{"compound": "B5N2P2As", "space_group": "I-4m2", "method": "MACE-MPA-0 (machine-learned potential)", "VRH shear modulus G [GPa]": 105.7, "polycrystalline Young's modulus (Hill) [GPa]": 267.4, "single-crystal elastic constant C11 [GPa]": 325.9, "single-crystal elastic constant C12 [GPa]": 80.85, "single-crystal elastic constant C13 [GPa]": 153.6, "single-crystal elastic constant C33 [GPa]": 285.6}
{"compound": "rhombohedral Bi4AlIn3", "space_group": "R3m", "system": "on the lattice of In3AlSb4", "method": "r²SCAN+SOC", "average DOS within approximately ±0.2 eV of the Fermi level [states/eV per atom]": 0.047}
{"compound": "cubic AgPdTi6", "space_group": "Pm-3", "method": "MS2", "ΔEf [eV/atom]": -0.16}
{"compound": "Sc3AlO", "space_group": "P63/mmc", "method": "r²SCAN", "lattice parameter a [Å]": 6.202, "cell length c [Å]": 5.128, "ρ_calc [g/cc]": 3.458, "mean NN distance [Å]": 2.386}